r2SCAN+U predicts that Ca2EuCu2O4Cl2 (#139) has a field gradient Vzz (Cl) of -0.15 ×10²¹ V/m², a field gradient's asymmetry (Cl) of 0.21, a quadrupole coupling size (Cl) of 0.298 MHz and a highest NQR line (Cl) of 0.150 MHz.